First-principles data

## clean monoclinic HfO₂(001) surface, surface Hf atom (bonded to 4 O and 2 H; 0.8 Å below the adsorbate-free surface's top heavy atom) beside reacted SiHMe3 (split into C3H9Si (on Hf and O) and H (on Hf)), surface coverage 0.95 nm⁻²
r2SCAN ΔSCF on r2SCAN+rVV10 geometries results
remark: its lab check passed, but had no case like this; the surface is metastable, as it has a lower form; its calibration, in a metal, may not carry over; other products may be lower; less sure for a transition metal in a compound
Hf 4f7/2 binding energy (referenced to the vacuum level of the adsorbate-free surface, calibrated to one measured line): 22.09 eV